Simulation summary

According to LAK, HfMo2Si6 (space group #21) (remark: doubtful: it includes the strain energy of another functional's geometry) has a formation energy of -0.31 eV per atom.
At the PBE+D3(BJ) level, Si2CGe (space group #115) ((001)-plane biaxial strain: -1%) shows a calculated band gap of 0.00 eV.
According to LDA, TiSiO4 (space group #65) ((001) in-plane biaxial strain of +3%, no out-of-plane cell relaxation) has an energy relative to the unstrained cell of 25.60 meV/atom and a mean in-plane stress, positive in tension of 14.54 GPa.
According to LDA, CsSnI2Br (space group #123) ((001)-plane biaxial strain: +1.6%) has a volume of 42.8 Å³ per atom.